| Crystal | System | Functional | Remark | in-plane infrared intensity Ix + Iy per cell [km/mol] |
|---|---|---|---|---|
| α-quartz SiO2(0001) slab with geminal silanols at 9.7 per nm² | band of the bend of OH bonded to Hf and Si (one mode per cell) at the reacting site after the step O-H* + HfCl4 → O-HfCl3* + HCl, slab model with a cell area of 1.4 nm² | DFT-PBEsol | not checked against measurements; the product may have lower forms; rough, from few k-points | 89 |